Simulation summary

* α-cristobalite SiO2(101) surface with 4.9 single silanol groups per nm², C atom (in a molecule with no bond to the surface; bonded to 3 H and C; one of 4 alike) of intact adsorbed SiH2(NEt2)2, at a coverage of 0.61/nm²: r2SCAN ΔSCF on r2SCAN+rVV10 geometries (remark: its lab check passed, but had no case like this) core-level C 1s binding energy (from the vacuum level of the adsorbate-free surface, calibrated to one measured line) 290.58 eV